amorphous HfO2 with 6.7 OH per nm², reaction O-H* + HfI4 → O-HfI3* + HI at a full inhibitor layer of (dimethylamino)trimethylsilane (bound by SiMe3(NMe2) + H* → SiC3H9* + C2H7N; 2.5 per nm²), less one molecule per cell,, 1.19 nm² cell by r²SCAN+rVV10 (remark: one patch of a glass that a learned potential made) → d(H–I) of the reacting pair at the TS 1.78 Å, d(Hf–O) of the reacting pair at the TS 1.93 Å, d(O–H) of the reacting pair at the TS 1.44 Å, d(Hf–I) of the reacting pair at the TS 4.52 Å